Within PBE0-D3(BJ)/SMD//B3LYP-D4, the aqueous cleavage of the Hf-O bond of HfF3-OSi(OH)3 (a cluster model of a silicate of Hf) by F⁻ (3 further explicit waters, etchant at 1 mol/L, a path on which the metal first binds the new group) (remark: this method missed its lab check; rough, as its top isn't a saddle; the metal has fewer neighbors than in many solids, so may react far more easily than its film; the metal may hold too few waters; ωB97M-V's barriers on metals are below measured ones; forms with a further bridge, which can be much lower, were left out) is found to have a Δ‡G at 25 °C (greatest increase from the reactants or any preceding local minimum) of 50.0 kJ mol⁻¹ and a log10 of the Eyring rate constant per bond (s⁻¹) at 25 °C and 1 M etchant of 4.0. oxygen vacancy near the GeO2/Ge(001) interface (1.9 Å into the amorphous GeO2 from interface 1, total charge 0, reaction: Ge-Ge + H2 → Ge-H + H-Ge) was studied in RPBE (remark: one path at one site in one model; not checked against measurements), where its energy change from the isolated neutral site and gaseous H2 to the initial state equals 0.51 eV, its energy of the transition state with respect to the neutral site plus free H2 equals 2.46 eV and its ΔEFS vs. neutral site + H2(g) equals 1.12 eV. C2H4 adsorption on fluorinated rutile-phase TiO2(110) (5.2 F_t and 5.2 F_br per nm²) (adsorbed without dissociation, 0.87/nm²) was studied in ωB97M-V//r2SCAN+rVV10 (remark: not checked against measurements; depends on the slab's thickness; the surface is metastable, as it has a lower form), where its adsorption energy, negative when adsorption is favourable equals -0.23 eV. Within r2SCAN with semicore states, an O atom (bonded to 2 In and 2 Zn at 1.96 to 2.23 Å) in a-InGaZnO (In:Ga:Zn = 2:2:1) (sample 5, generated by quenching, no defect introduced) (remark: such values missed their lab check; a learned potential made the glass) is found to have a ¹⁷O NMR quadrupolar coupling parameter C_Q of -1.96 MHz.